Computed values

Cd1 Cs1 F6 Sc1 in P312, No. 149 by DFT-PBEsol -> formation enthalpy -3.1 eV/atom
Be4 Cd3 S6 Se1 in R3m, No. 160 by DFT (r2SCAN) -> formation enthalpy -0.9 eV/atom